Calculated properties

Within r2SCAN+U+rVV10 shifted to the HSE06 gap, Co2(CO3)Cl2 in No. 11 is found to have an index of refraction for b-polarized light (589 nm) of 1.85, a 589 nm index of refraction with vibration direction nearly normal to (001) of 1.90 and a real part of the refractive index at 589 nm with the electric field 7° off the a axis of 1.91.
Within r2SCAN shifted to the HSE06 gap, ordered K1.5Na0.5OsO4 in No. 164 is found to have a refractive index for 589 nm light polarised normal to the c axis of 1.95 and a RI at 589 nm (along c) of 2.00.
Rb4PbP2Se8 in No. 72 was studied in r2SCAN shifted to the HSE06 gap+SOC, where its refractive index na at 589 nm equals 2.48, its index of refraction for b-polarized light (589 nm) equals 2.65 and its RI at 589 nm (along c) equals 2.55.
YMoB4 in No. 55 was studied in r2SCAN shifted to the HSE06 gap, where its refractive index na at 589 nm equals 3.73, its index of refraction for b-polarized light (589 nm) equals 4.06 and its RI at 589 nm (along c) equals 3.83.
Measurements on BiOF (zavaritskite, P4/nmm) find a refractive index of 2.213 (at 589 nm, in the basal plane) and a refractive index of 2.213 (at 589 nm). Within r2SCAN shifted to the HSE06 gap, BiOF in No. 62 is found to have a refractive index na at 589 nm of 2.14, an index of refraction for b-polarized light (589 nm) of 2.27 and a RI at 589 nm (along c) of 2.13.
C12H16Cl2N2Si in No. 2 was studied in r2SCAN+rVV10 shifted to the HSE06 gap, where its index of refraction at 36° to the b-axis for a wavelength of 589 nm equals 1.64, its real part of the refractive index at 589 nm with the electric field 46° off the a axis equals 1.87 and its index of refraction at 589 nm for light polarized 21° from the c-axis equals 1.91.
Within r2SCAN shifted to the HSE06 gap, LiPdGaF6 in No. 163 is found to have a refractive index for 589 nm light polarised normal to the c axis of 1.58 and a RI at 589 nm (along c) of 1.59.
Zn2CrV3O8 in No. 148 was studied in r2SCAN+U shifted to the HSE06 gap, where its refractive index for 589 nm light polarised normal to the c axis equals 2.27 and its RI at 589 nm (along c) equals 2.13.
Within r2SCAN+U shifted to the HSE06 gap, magnetoplumbite-type SrGa3Cr9O19 is found to have a refractive index for 589 nm light polarised normal to the c axis of 2.16 and a RI at 589 nm (along c) of 2.12.
C15H13FN2O in No. 5 was studied in r2SCAN+rVV10 shifted to the HSE06 gap, where its refractive index n for 589 nm light polarised normal to (001) equals 1.76, its index of refraction for b-polarized light (589 nm) equals 1.81 and its refractive index na at 589 nm equals 1.91.
ZrNAt in No. 59 was studied in r2SCAN shifted to the HSE06 gap+SOC, where its refractive index na at 589 nm equals 3.21, its index of refraction for b-polarized light (589 nm) equals 2.60 and its RI at 589 nm (along c) equals 2.72.
TlSeO2F in No. 11 was studied in r2SCAN+rVV10 shifted to the HSE06 gap, where its index of refraction at 589 nm for light polarized 9° from the c-axis equals 1.88, its principal refractive index at 589 nm (axis close to the bc-plane normal) equals 1.96 and its index of refraction for b-polarized light (589 nm) equals 2.04.